Calculated properties

With HSE06+BSE, we obtain for Mg₂YNbO₆ (space group R3) (fixed Mg₂ScNbO₆ cell) a binding energy of the first direct exciton of 1.109 eV, an energy of the lowest optically active exciton of 4.370 eV and a real part of the complex refractive index at 589 nm with excitonic effects of 2.131.
Calculations on K₂PbSe₂O₈ (space group R-3m) with HSE06+BSE yield a binding energy of the first direct exciton of 1.820 eV, an energy of the lowest optically active exciton of 3.919 eV and a real part of the complex refractive index at 589 nm with excitonic effects of 1.907.
Calculations on calcium metavanadate (space group C2/m) (-4.5% biaxial strain parallel to (001)) with HSE06+BSE yield a binding energy of the first direct exciton of 1.821 eV, an energy of the lowest optically active exciton of 2.793 eV and a real part of the complex refractive index at 589 nm with excitonic effects of 2.166.
Calculations on CsO₄I (space group F-43m) with HSE06+BSE yield a binding energy of the first direct exciton of 3.468 eV and an energy of the lowest optically active exciton of 2.676 eV.
With HSE06+BSE, we obtain for AlInO2Cl2 (space group Pmm2) a binding energy of the first direct exciton of 0.837 eV, an energy of the lowest optically active exciton of 4.362 eV and a real part of the complex refractive index at 589 nm with excitonic effects of 1.909.
With HSE06+BSE, we obtain for Rb₃LaCl₆ (space group C2/m) (remark: doubtful) a binding energy of the first direct exciton of 2.272 eV, an energy of the lowest optically active exciton of 4.368 eV and a real part of the complex refractive index at 589 nm with excitonic effects of 1.722.
Calculations on Y₂CN₂O₂ (space group P-3m1) (+2.25% [11-20]/[1-100] shear strain) with HSE06+BSE yield a binding energy of the first direct exciton of 0.691 eV and a real part of the complex refractive index at 589 nm with excitonic effects of 2.043.
Calculations on GaAlB₂N₄ (space group R3m) (-1% biaxial strain parallel to (0001)) with HSE06+BSE yield a binding energy of the first direct exciton of 0.448 eV, an energy of the lowest optically active exciton of 4.330 eV and a real part of the complex refractive index at 589 nm with excitonic effects of 2.221.
Calculations on CsBrF₂ (space group Pnnm) with G0W0+BSE yield a binding energy of the first direct exciton of 3.857 eV, an energy of the lowest optically active exciton of 6.172 eV and a real part of the complex refractive index at 589 nm with excitonic effects of 1.519.
Calculations on K₂RbBiF₆ (space group R3) ((11-20)-plane biaxial strain: +3%, cell clamped out of plane) with HSE06+BSE yield a binding energy of the first direct exciton of 2.123 eV, an energy of the lowest optically active exciton of 4.127 eV and a real part of the complex refractive index at 589 nm with excitonic effects of 1.599.
With HSE06+BSE, we obtain for LiGeNO (space group R3m) a binding energy of the first direct exciton of 0.429 eV, an energy of the lowest optically active exciton of 3.688 eV and a real part of the complex refractive index at 589 nm with excitonic effects of 2.060.
Calculations on CsPS₃ (space group Immm) with HSE06+BSE yield a binding energy of the first direct exciton of 1.553 eV.
Calculations on KAgF2 (space group R-3m) with HSE06+BSE yield a binding energy of the first direct exciton of 2.316 eV, an energy of the lowest optically active exciton of 3.706 eV and a real part of the complex refractive index at 589 nm with excitonic effects of 1.833.
With HSE06+BSE, we obtain for CsHSe (space group P21/m) a binding energy of the first direct exciton of 1.122 eV and an energy of the lowest optically active exciton of 2.585 eV.
With HSE06+BSE, we obtain for RbScSnBr₆ (space group P312) a binding energy of the first direct exciton of 1.169 eV and an energy of the lowest optically active exciton of 2.540 eV.
With HSE06+BSE, we obtain for InMoO₄F (space group C2/m) (+3% [001] uniaxial strain, lateral dimensions fixed) (remark: doubtful: the k-points may have missed a band edge, or a crossing of bands) a binding energy of the first direct exciton of 2.229 eV.